| crystal | method | remark | result |
|---|---|---|---|
| Cd3Ta on amorphous HfO2 | r²SCAN | a learned potential made the glass; this method failed a lab check: effective work function on HfO₂ | Φ_m,eff 3.69 eV |
| AlCa gate electrode on hafnium oxide | r²SCAN | a learned potential made the glass; this method failed a lab check: effective work function on HfO₂ | Φ_m,eff 3.17 eV |
| gallium gate electrode on hafnium silicate | r²SCAN | a learned potential made the glass; this method failed a lab check: effective work function on HfO₂ | Φ_m,eff 4.25 eV |
| cobalt gate electrode on hafnium silicate | r²SCAN | a learned potential made the glass; this method failed a lab check: effective work function on HfO₂ | Φ_m,eff 4.47 eV |
| AuGa gate electrode on zirconia | r²SCAN | a learned potential made the glass; this method failed a lab check: effective work function on HfO₂ | Φ_m,eff 4.07 eV |
| Ir3Co on amorphous HfSiO4 | r²SCAN | a learned potential made the glass; this method failed a lab check: effective work function on HfO₂ | Φ_m,eff 5.13 eV |
| Ca₃Ti gate electrode on hafnium silicate | r²SCAN | a learned potential made the glass; this method failed a lab check: effective work function on HfO₂ | Φ_m,eff 3.76 eV |
| Pt₃Ti gate electrode on zirconia | r²SCAN | a learned potential made the glass; this method failed a lab check: effective work function on HfO₂ | Φ_m,eff 4.66 eV |
| molybdenum gate electrode on silica | r²SCAN | a learned potential made the glass | Φ_m,eff 3.99 eV; vacuum work function of the separated metal slab 4.00 eV; work of separation W_sep without relaxation 1.75 J m-2 |
| Cd₃Au gate electrode on alumina | r²SCAN | a learned potential made the glass; this method failed a lab check: effective work function on HfO₂ | Φ_m,eff 3.87 eV |
| titanium trialuminide gate electrode on zirconia | r²SCAN | a learned potential made the glass; this method failed a lab check: effective work function on HfO₂ | Φ_m,eff 3.68 eV |
| LuMo gate electrode on alumina | r²SCAN | a learned potential made the glass; this method failed a lab check: effective work function on HfO₂ | Φ_m,eff 3.45 eV |